First-principles data

1. pristine monoclinic HfO₂(001), surface Hf atom (bonded to 4 O, and to C of the adsorbate; 0.8 Å below the adsorbate-free surface's top heavy atom) beside intact adsorbed C2H4, at a coverage of 0.95/nm²: r2SCAN ΔSCF on r2SCAN+rVV10 geometries (remark: its lab check passed, but had no case like this; the surface is metastable, as it has a lower form; a bond of the surface opens; less sure for a transition metal in a compound) core-level Hf 4f7/2 binding-energy shift (relative to the substrate's own line) -0.32 eV, initial-state part of the Hf 4f7/2 shift (relative to the substrate's own line) -0.56 eV, final-state (screening) part of the Hf 4f7/2 shift (relative to the substrate's own line) 0.24 eV
2. wurtzite GaN (P63mc), Cu on Ga's site, neutral, 2 unpaired electrons: PBEsol (partly with r2SCAN force constants) + T-matrix (remark: not checked against measurements; leaves out scattering by the defect's spin or reorientation; rough, as its electronic state depends on the k-points; sensitive to a small gap between the defect's levels) lowest resonant phonon-scattering frequency (sharp or broad, from the scattering phase shifts) 2.4 THz
3. solid In(tBu)3, molecular crystal, space group P21/c, 4 formula units per primitive cell: PBE0-D4//rev-vdW-DF2 (remark: the same calculation in rev-vdW-DF2 missed its lab check on differences between like compounds) sublimation enthalpy at 298 K 75.0 kJ/mol
4. β-Si₃N₄(0001) surface with 6.0 NH₂ and 6.0 NH groups per nm², C atom (in C9H24N3Zr; bonded to 3 H and N; one of 3 alike) of the adsorbed product of the step N-H* + Zr(NEtMe)4 → N-Zr(NEtMe)3* + HNEtMe, at a coverage of 0.67/nm²: HSE06 ΔSCF on r2SCAN+rVV10 geometries (remark: not checked against measurements; the product may have lower forms) core-level C 1s binding-energy shift (relative to C bonded to 3 H and N in gaseous Zr(NEtMe)4, a mean over 4 such atoms) -1.62 eV
5. wet-etch step in which H₃PO₄ in water breaks the Ga-P bond of the GaP cluster model Ga(OH)₂(H₂O)-PH₂, extra explicit waters: 3, etchant: 1 M, path: new group binds to the metal first: PBE0-D3(BJ)/SMD//B3LYP-D4 (remark: this method missed its lab check; includes the metal's uptake of water; the metal may hold too few waters) Gibbs energy of the second transition state relative to the separated reactants (H transfer, 25 °C) 13.9 kJ/mol
6. bare CoSi2(111), ending in a Si-Co-Si trilayer, W atom (in Cl2OW; bonded to O and 2 Cl, and to 3 Si and 3 Co of the surface) of reacted WOCl4 (split into Cl2OW (on Co and Si), Cl (on Si) and Cl (on Co and Si)), coverage 0.91 per nm²: r2SCAN ΔSCF on r2SCAN+rVV10 geometries (remark: its lab check passed, but had no case like this; its calibration, in a metal, may not carry over; other products may be lower; less sure for a transition metal in a compound) core-level W 4f7/2 binding energy (from the Fermi level, calibrated to one measured line) 31.94 eV
7. rutile GeO₂, substitutional Au impurity at the Ge site, charge -1, spin 1, about D2h symmetry, nucleus: Ge with 6 O at 1.82 to 1.94 Å, 2.92 Å from the atom with the most spin, mean of 2 alike: HSE06 quadrupole coupling eQVzz/h of ⁷³Ge -31.2 MHz, field-gradient asymmetry η 0.12, net spin on the atom (in its Voronoi cell) -0.001 electrons, net s spin on the atom (in its PAW sphere) -0.003 electrons, net p spin on the atom (in its PAW sphere) -0.001 electrons
8. net reaction ZrI₄(g) + 3SiH₃CH₃(g) = ZrSi₂(s) + SiI₄(g) + 3H₂(g) + 3CH₄(g): RPBE//rev-vdW-DF2 (remark: this method missed its lab check, putting depositions too far uphill) electronic reaction energy -0.12 eV, reaction free energy with each gas at 1 bar (200 °C) -1.29 eV, reaction free energy with each gas at 1 bar (300 °C) -1.54 eV, reaction free energy with each gas at 1 bar (400 °C) -1.79 eV
9. SiCl(CH₃)₃ + NH₂ → SiCl(CH₂)(CH₃)₂ + NH₃ (abstraction, gas phase): transition-state theory with Eckart tunneling on ωB97M-V//ωB97X-D3(BJ) log10 of the reaction probability per collision (100 °C, high-pressure limit) -7.8, log10 of the reaction probability per collision (200 °C, high-pressure limit) -7.1, log10 of the reaction probability per collision (300 °C, high-pressure limit) -6.6, log10 of the reaction probability per collision (400 °C, high-pressure limit) -6.2
10. wurtzite Al0.75Sc0.25N with P on 4.17% of the anion sites, stress-free, one quasi-random Al36Sc12P2N46 cell, lowest unconstrained path found for polarization reversal in 48 formula units: r2SCAN+rVV10 (remark: not checked against measurements) switching barrier 77.9 meV per formula unit
11. Co (No. 194), B atoms dispersed at random in the lattice interstices, defect-to-lattice-site ratio 3.1:100, initial spin moments aligned parallel: PBEsol density 9.31 g/cm³, volume change from the perfect crystal with as many sites (uncertain by 0.5 points or more) 2.3 %
12. bare germanium (001) surface with a 2×1 reconstruction, band of the Ge-H stretch of GeH bonded to B and two Ge (one mode per cell) at the reacting site after the step BH3(g) → BH2* + H* (at the two atoms of one dimer (bare Ge and bare Ge)), supercell cross-section 2.6 nm²: rev-vdW-DF2 (remark: not checked against measurements; other bonds also changed, which the equation doesn't show; the product may have lower forms) infrared intensity (per cell, field normal to the surface) 13 km/mol